Simulation summary

TPSS gives Zr4CN (Cmmm) a D(E) averaged from about 0.2 eV below to about 0.2 eV above EF of 0.621 states/eV per atom.
DFT-PBEsol gives InAlLa2Sr4O2 (I4/mmm) a D(E) averaged from about 0.2 eV below to about 0.2 eV above EF of 0.435 states/eV per atom, a modulus of rigidity (Hill average) of 36.39 GPa, an isotropic Young's modulus in the Voigt–Reuss–Hill (VRH) scheme of 88.72 GPa, a c11 of 93.92 GPa, a c12 of 25.70 GPa and a c13 of 32.81 GPa.
AM05 gives intermetallic Pt3Ni2Au (P4/mmm) (P = 5 GPa) a D(E) averaged from about 0.2 eV below to about 0.2 eV above EF of 1.297 states/eV per atom, a spin polarisation near the Fermi level of -34.41 % and a maximum atom-resolved spin moment of 0.659 μB.
hybrid DFT (HSE06) gives Mn2InGa2 (Cmmm) (remark: not the ground state; doubtful: it relaxed to a cell whose proportions differ from the given one's by over 8%) a D(E) averaged from about 0.2 eV below to about 0.2 eV above EF of 0.362 states/eV per atom, a spin polarisation near the Fermi level of -13.46 % and a maximum atom-resolved spin moment of 4.341 μB.
revTPSS predicts that intermetallic Ta4Pd (I4/mmm) has a D(E) averaged from about 0.2 eV below to about 0.2 eV above EF of 0.997 states/eV per atom.
DFT-PBEsol gives titanium niobium molybdenum silicide (Ti3NbMoSi3) (P4mm) (in the Ti3NbMoAl3 lattice) a D(E) averaged from about 0.2 eV below to about 0.2 eV above EF of 0.739 states/eV per atom, a spin polarisation near the Fermi level of -6.24 % and a maximum atom-resolved spin moment of 0.378 μB.
DFT-PBEsol gives RuB2 (Pmmn) (+1.5% shear strain between [001] and [100]) a D(E) averaged from about 0.2 eV below to about 0.2 eV above EF of 0.213 states/eV per atom, an E_strained − E_unstrained of 0.604 meV atom⁻¹ and a shear stress component of 1.488 GPa.
DFT (r2SCAN) predicts that Ta3MoSnP3 (Amm2) has a D(E) averaged from about 0.2 eV below to about 0.2 eV above EF of 0.414 states/eV per atom.